With rev-vdW-DF2, we obtain for monoclinic ordered HgSnTe0.5S0.5Se (Cm, no. 8) an average DOS within approximately ±0.2 eV of the Fermi level of 0.242 states/eV per atom.